Calculated properties

Compound; System; Theory; Remark; Initial-state In 1s core-level shift (CLS) from the mean In binding energy in the defect-free film [eV]; Initial-state In 1s core-level binding energy shift relative to the same atom in the defect-free structure [eV]
amorphous InGaZnO₄ quenched at 270 K/ps; "In atom (bonded to 6 O; to 5 O without the defect; 2.91 Å from the defect) at interstitial H (charge -1; as a hydroxyl; nearest metals Zn at 2.1 Å, Ga at 2.3 Å, Ga at 2.5 Å, In at 2.9 Å and In at 3.2 Å)"; r2SCAN; "not checked against measurements; a learned potential made the glass; metals trap two of the electrons, and in HSE06 such forms are almost never as stable as charge +1; includes a lasting rearrangement of the glass; without the cell's charged background, about 0.2 eV higher per unit of positive charge; with the core hole its sign may differ"; -0.08; -0.23